rev-vdW-DF2 predicts that Zr2S3Te (space group Pmn21) (-1% biaxial strain in the (010) plane) (remark: doubtful) has a DOS near EF (about ±0.4 eV) of 0.381 states/eV per atom.
DFT (LDA) predicts that trigonal ordered SnSSe0.5Te0.5 (space group P3m1, no. 156) (uniaxial strain ε = -1% along [0001]) has a DOS near EF (about ±0.4 eV) of 0.271 states/eV per atom.
AM05 predicts that HfZrN2 (space group P-6m2) (P-6m2 order with 17% unlike pairs) (remark: doubtful: the k-mesh, or the interpolation on it, may be too coarse) has a DOS near EF (about ±0.4 eV) of 0.250 states/eV per atom.
DFT-PBE gives orthorhombic HfNb3O8 (space group Immm, no. 71) a DOS near EF (about ±0.4 eV) of 0.556 states/eV per atom.
DFT-PBEsol gives cubic Ti2C (space group Fd-3m, no. 227) ((001)-plane biaxial strain: -0.5%) a DOS near EF (about ±0.4 eV) of 0.528 states/eV per atom, a strain-induced change in total energy of 0.448 meV/atom and a mean biaxial stress (tension positive) of -1.034 GPa.
DFT-PBEsol predicts that monoclinic Ta2Nb2V3N7 (space group C2/m, no. 12) ((001)-plane biaxial strain: +1.2%) has a DOS near EF (about ±0.4 eV) of 0.593 states/eV per atom, a strain-induced change in total energy of 3.258 meV/atom and a mean biaxial stress (tension positive) of 4.332 GPa.
r2SCAN+rVV10 predicts that trigonal In2Al4N3Sb3 (space group P3m1, no. 156) has a DOS near EF (about ±0.4 eV) of 0.250 states/eV per atom.
DFT (r2SCAN) predicts that orthorhombic Pb3HfNb2O9 (space group Cmmm, no. 65) (+2.4% (001) biaxial strain, out-of-plane dimension fixed) has a DOS near EF (about ±0.4 eV) of 0.314 states/eV per atom and a mean biaxial stress (tension positive) of 9.339 GPa.